Formula  Symmetry  System  Theory  Result
bismuth oxyselenide  Immm  -  vdW-DF3-opt2  lowest optical phonon frequency at Γ (imaginary shown as negative) -56.53 cm^-1
VRu  P4/mmm  -  DFT (LDA)  lowest optical phonon frequency at Γ (imaginary shown as negative) 73.75 cm^-1
ZnMoN2  P63mc  -  DFT-r2SCAN  lowest optical phonon frequency at Γ (imaginary shown as negative) 56.62 cm^-1
CdI2-type nickel dioxide  -  [1-100] axis strained uniaxially by -0.75%  rev-vdW-DF2  lowest optical phonon frequency at Γ (imaginary shown as negative) 487.6 cm^-1; lattice thermal conductivity at 300 K, averaged over x, y and z 205.7 W/mK; phonon thermal conductivity perpendicular to the c-axis at 300 K 307.0 W/mK; c-axis phonon thermal conductivity κph at T = 300 K 3.099 W/mK; lattice thermal conductivity (κxx + κyy + κzz)/3 at 300 K with one isotope per element 242.5 W/mK